DFT results

Crystal; System; Functional; Remark; log10(R_Cu(111)/R_ZnO) for uptake at 150 °C; log10(R_Cu(111)/R_ZnO) for uptake at 250 °C; log10(R_Cu(111)/R_ZnO) for uptake at 350 °C
bare Cu(111) versus hydroxylated wurtzite ZnO(0001), with 5.6 bridging OH per nm²; initial uptake of tetrakis(ethylmethylamido)hafnium with no inhibitor, 10 Pa precursor partial pressure; transition-state theory on r2SCAN+rVV10 (no better than guessing on published processes); "this method missed its lab check on sticking probabilities; first steps on ideal surfaces, not a film's selectivity; this approach missed its lab check on selectivity; uptake on Cu(111) may be too high; uptake on ZnO may be too high"; 0.0; 0.0; 0.0